Crystal  Space group  System  Theory  Remark  Result
3C-silicon carbide  -  Ti in an interstitial position (Tiᵢ)  r²SCAN with HSE06 band edges  a lower state may be missing; an unsure finite-size correction; such peaks were too low in GaN  peak emission energy E_em for hole capture at charge +2 (if radiative) 1.05 eV
3R-molybdenum disulphide  R3m  P in an interstitial position (Pᵢ)  r²SCAN+rVV10 with HSE06 band edges  a lower state may be missing; such peaks were too low in GaN  PL peak position for radiative electron capture by the 0 charge state 1.05 eV
α-calcium fluoride  -  P on the Ca site (P_Ca)  r²SCAN with HSE06 band edges  such peaks were too low in GaN  peak emission energy E_em for hole capture at charge 0 (if radiative) 2.95 eV
monoclinic HfO2  P21/c  Au on Hf's site  r²SCAN with HSE06 band edges  a charge may not be stable; such peaks were too low in GaN  peak emission energy E_em for hole capture at charge -2 (if radiative) 2.21 eV
ZrO2  Pca21  Sb on Zr's site  r²SCAN with HSE06 band edges  such peaks were too low in GaN; this method missed its lab check on levels  peak emission energy E_em for hole capture at charge -1 (if radiative) 1.98 eV
cubic boron nitride  F4̄3m  C on the B site (C_B)  r²SCAN with HSE06 band edges  a charge may not be stable; such peaks were too low in GaN; this method missed its lab check on levels  peak emission energy E_em for hole capture at charge 0 (if radiative) 3.29 eV
InAl7N8  Cm  interstitial Fe, an ordered alloy  r²SCAN with HSE06 band edges  a lower state may be missing; such peaks were too low in GaN  peak emission energy E_em for hole capture at charge 0 (if radiative) 2.77 eV